Computed values

## In4GaSb2As3 (space group R3m)
PET-OMat-S (machine-learned potential) results
bulk modulus B0: 44 GPa

## wurtzite Si0.5Ge0.5
GFN1-xTB (tight binding) results
bulk modulus B0: 76 GPa

## Cu2GaAlO4 (space group P-3m1)
GGA-PBEsol results
bulk modulus B0: 174 GPa

## Mg3Co5O8 (space group P3m1)
rigid-ion Morse (force field) results
remark: not the ground state
bulk modulus B0: 117 GPa